Al4NiPt2Co [Amm2]; PET-OMat-S (machine-learned potential); shear modulus (Hill average): 37.03 GPa; Young's modulus (Hill average): 103.3 GPa
cubic CdTe; GW (G0W0 from PBE); calculated smallest direct gap: 1.187 eV; vs observed: band gap = 1.45 eV (cubic)
NbCrCaO5 [C2/c]; PBE+U; magnetic moment: 0.00 μB per atom
Ti2CaSrO6 [I-42m], under uniaxial strain of +0.5% in the [110] direction; PBE; energy relative to the unstrained cell: 0.055 meV/atom; uniaxial stress, positive in tension: 1.039 GPa
Bi2RuFeO6 [C2/m], at 1.5 GPa; r2SCAN; longest distance from Fe to its first shell of neighbours: 2.000 Å; change in volume: -1.096 %
TiMo [Pm-3m]; PET-OMat-S (machine-learned potential) (remark: without LO-TO splitting); highest zone-center phonon: 243 cm⁻¹
orthorhombic TaLaO4, +0.5% biaxial strain parallel to (001); LDA; calculated band gap: 3.24 eV
greenockite (CdS), +6.75% shear deformation between [0001] and [1-100]; r2SCAN; hole mass (harmonic mean over directions): 0.412 m_e; energy relative to the unstrained cell: 5.322 meV/atom; shear stress: 0.985 GPa; vs observed: unstrained CdS (wurtzite, P63mc): hole mass = 0.8 m_e